Calculated properties

Crystal, Space group, Case, Functional, Hill shear modulus [GPa], VRH Young's modulus [GPa], Maximum phonon frequency at Γ (simulation cell) [cm-1], Poisson's ratio (Voigt–Reuss–Hill average), Polycrystalline longitudinal sound velocity [km/s], v_t (polycrystal) [km/s]
ZrVPt4Ga2, "P-6m2, No. 187", 1:1 superlattice, PET-OMat-S (machine-learned potential), 45.25, 125.0, 221.8, 0.382, 4.246, 1.858